## BaCu2Ge2O7 (space group Pnma, orthorhombic), (011) slab, outermost layer a half-occupied layer of O, subsurface a half-occupied layer of O and Ge, from the bulk band edges
DFT-r2SCAN results
ionisation energy: 6.38 eV

## Ba2MnO8P2 (space group P2_1/c, monoclinic), (001) slab, outermost layer O, subsurface Ba and PO2, from the bulk band edges
r2SCAN+U results
ionisation energy: 4.58 eV